At the r²SCAN level, an O atom (bonded to 2 Ga and 1 Zn; 3.32 Å from the defect) at interstitial H (charge +1; as a hydroxyl; nearest metals Zn at 2.4 Å, In at 2.5 Å, Zn at 2.5 Å, Ga at 2.6 Å and Zn at 2.7 Å) in amorphous In-Ga-Zn oxide (In:Ga:Zn = 3:2:1) (remark: such values missed their lab check; a learned potential made the glass) shows a ¹⁷O C_Q of 5.86 MHz and a quadrupolar asymmetry parameter ηQ of 0.35.
According to r²SCAN, an O atom (bonded to 1 In, 1 Ga and 2 Zn; 3.69 Å from the defect) at interstitial H (charge +1; as a hydroxyl; nearest metals In at 2.7 Å, In at 2.8 Å, Zn at 2.9 Å, Zn at 2.9 Å and Ga at 3.1 Å) in a-In–Ga–Zn–O with cation ratio In:Ga:Zn = 1:1:2 (remark: such values missed their lab check; a learned potential made the glass) has a ¹⁷O C_Q of 1.99 MHz and a quadrupolar asymmetry parameter ηQ of 0.65.
According to r²SCAN, an O atom (bonded to 1 In and 2 Ga; to 3 In and 1 Ga without the defect; 2.45 Å from the defect) at an O vacancy with one H 2.6 Å away (charge -1; as H on metal; the missing O was bonded to 3 In and 1 Ga; the metals nearest to the vacant site are In at 1.7 Å, Ga at 2.2 Å, In at 2.2 Å, Ga at 2.5 Å and Ga at 3.5 Å) in amorphous In-Ga oxide (In:Ga = 2:1) (remark: such values missed their lab check; a learned potential made the glass; metals trap two of the electrons, and in HSE06 such forms are almost never as stable as charge +1) has a ¹⁷O C_Q of -5.81 MHz and a quadrupolar asymmetry parameter ηQ of 0.77.
According to LAK on r²SCAN geometries, an O atom (bonded to 3 Ga at 1.83 to 2.04 Å) in amorphous In-Ga-O with In:Ga = 1:2 (defect-free quenched configuration #8) (remark: such values missed their lab check; a learned potential made the glass) has a ¹⁷O C_Q of 4.47 MHz.
At the r²SCAN with semicore states level, an O atom (bonded to 3 In and 1 Zn at 1.96 to 2.30 Å) in a-In–Ga–Zn–O with cation ratio In:Ga:Zn = 3:1:1 (defect-free quenched configuration #8) (remark: such values missed their lab check; a learned potential made the glass) shows a ¹⁷O C_Q of 1.70 MHz.
According to r²SCAN, an O atom (neighbours Ga at 1.82 Å (which has 4 O), Ga at 1.89 Å (4 O), Ga at 2.12 Å (5 O); 2.59 Å from the defect) at an O vacancy (charge 0; the missing O was bonded to 3 Ga; nearest metals Ga at 1.4 Å, Ga at 1.7 Å, Ga at 2.1 Å, Ga at 3.1 Å and Ga at 3.6 Å) in amorphous In-Ga-O with In:Ga = 1:5 (remark: such values missed their lab check; a learned potential made the glass) has a ¹⁷O C_Q of 5.33 MHz and a quadrupolar asymmetry parameter ηQ of 0.66.
At the HSE06 on r²SCAN geometries level, an O atom (bonded to 1 In and 3 Zn; 3.86 Å from the defect) at interstitial H (charge -1; as H on metal; nearest metals In at 1.8 Å, Zn at 1.9 Å, Zn at 2.1 Å, In at 2.9 Å and In at 2.9 Å) in amorphous In-Zn-O with In:Zn = 1:2 (remark: such values missed their lab check; a learned potential made the glass; usually not the lowest form at this charge) shows a ¹⁷O C_Q of -3.18 MHz.
At the r²SCAN level, an O atom (bonded to 2 In and 1 Ga; to 3 In without the defect; 2.18 Å from the defect) at an O vacancy (charge +2; the missing O was bonded to 1 In, 1 Ga and 1 Zn; nearest metals Zn at 1.7 Å, Ga at 1.9 Å, In at 2.3 Å, Ga at 3.5 Å and Ga at 3.8 Å) in a-In–Ga–Zn–O with cation ratio In:Ga:Zn = 2:3:1 (remark: such values missed their lab check; a learned potential made the glass) shows a ¹⁷O C_Q of 3.97 MHz and a quadrupolar asymmetry parameter ηQ of 0.27.
According to r²SCAN with semicore states, an O atom (bonded to 1 Ga and 3 Zn at 1.85 to 2.11 Å) in amorphous Ga-Zn-O with Ga:Zn = 1:1 (defect-free quenched configuration #5) (remark: such values missed their lab check; a learned potential made the glass) has a ¹⁷O C_Q of 2.60 MHz.
According to LAK on r²SCAN geometries, an O atom (bonded to 2 Ga and 1 Zn; 3.40 Å from the defect) at an O vacancy (charge +2; the missing O was bonded to 1 Ga and 3 Zn; nearest metals Zn at 2.5 Å, Zn at 2.7 Å, Zn at 2.8 Å, Zn at 2.9 Å and Ga at 3.0 Å) in amorphous Ga-Zn-O with Ga:Zn = 1:2 (remark: such values missed their lab check; a learned potential made the glass; includes a lasting rearrangement of the glass) has a ¹⁷O C_Q of 4.27 MHz.
At the r²SCAN level, an O atom (bonded to 1 In and 3 Zn; 3.05 Å from the defect) at two interstitial H from a split H2 (charge 0; as one H on metal and a hydroxyl; the metals nearest to either H are Zn at 1.7 Å, Zn at 1.7 Å, Zn at 2.3 Å, Ga at 2.4 Å and Ga at 2.6 Å) in amorphous InGaZnO4 with a low mass density of 5.53 g cm⁻³ (remark: such values missed their lab check; a learned potential made the glass) shows a ¹⁷O C_Q of 2.65 MHz and a quadrupolar asymmetry parameter ηQ of 0.21.
At the r²SCAN with semicore states level, an O atom (bonded to 3 Ga at 1.88 to 1.96 Å) in glassy Ga2O3 (defect-free quenched configuration #7) (remark: such values missed their lab check; a learned potential made the glass) shows a ¹⁷O C_Q of 4.45 MHz.
According to r²SCAN, an O atom (bonded to 4 Zn; 3.07 Å from the defect) at interstitial H (charge -1; as H on metal; nearest metals Zn at 1.7 Å, Zn at 1.8 Å, Zn at 2.8 Å, Zn at 3.3 Å and Zn at 3.4 Å) in amorphous Ga-Zn-O with Ga:Zn = 1:5 (remark: such values missed their lab check; a learned potential made the glass; usually not the lowest form at this charge) has a ¹⁷O C_Q of 2.39 MHz and a quadrupolar asymmetry parameter ηQ of 0.41.
At the r²SCAN with semicore states level, an O atom (bonded to 3 In and 1 Ga at 1.94 to 2.38 Å) in amorphous In-Ga-O with In:Ga = 3:1 (defect-free quenched configuration #5) (remark: such values missed their lab check; a learned potential made the glass) shows a ¹⁷O C_Q of -1.99 MHz.
According to LAK on r²SCAN geometries, an O atom (bonded to 3 Ga and 1 Zn; 3.00 Å from the defect) at interstitial H (charge -1; as a hydroxyl; nearest metals Zn at 2.3 Å, Ga at 2.4 Å, Ga at 2.5 Å, Ga at 2.7 Å and Ga at 2.8 Å) in amorphous Ga-Zn oxide (Ga:Zn = 2:1) (remark: such values missed their lab check; a learned potential made the glass; metals trap two of the electrons; includes a lasting rearrangement of the glass) has a ¹⁷O C_Q of 3.20 MHz.
At the HSE06 on r²SCAN geometries level, an O atom (bonded to 3 In and 1 Zn; 2.88 Å from the defect) at an O vacancy with one H 2.7 Å away (charge -1; as H on metal; the missing O was bonded to 3 In; the metals nearest to the vacant site are Ga at 1.6 Å, In at 2.1 Å, In at 2.1 Å, In at 2.2 Å and In at 3.9 Å) in a-In–Ga–Zn–O with cation ratio In:Ga:Zn = 10:1:1 (remark: such values missed their lab check; a learned potential made the glass; it may ionize in a larger cell; metals trap two of the electrons, and in HSE06 such forms are almost never as stable as charge +1) shows a ¹⁷O C_Q of 2.89 MHz.